crystal	system	theory	remark	segregation energy from a substitutional site in bulk Cu (negative if bound) (most stable site) [eV]
Zn-doped Σ9 (114)[11̄0] symmetric tilt grain boundary of fcc Cu	1 solute atom per 1.08 nm²	PBEsol	the same calculation in r2SCAN missed its lab check	-0.09
Br at the coincidence interface of Cu(111) with β-Si3N4(0001)	one solute atom per 0.50 nm², matched at 9:1 surface cells, rotated by 0°, Si3N4 strained by -0.3% and -0.3%	RPBE	not checked against measurements; an idealized interface, with no sites tried inside the Si3N4	-1.33